Simulation summary

At the r²SCAN level, Sn₂ZnBr₆ (space group Cm) shows a density of 3.99 g/cm³ and a cohesive energy of 2.64 eV/atom.